Calculations on Al4AsIn8P6Sb5 [Cm, no. 8] with PBEsol yield an energy of mixing ΔE_mix (reference states: In4Al2P3As3 and In4Al2P3Sb3, both in space group P3m1) of 4.098 meV/atom.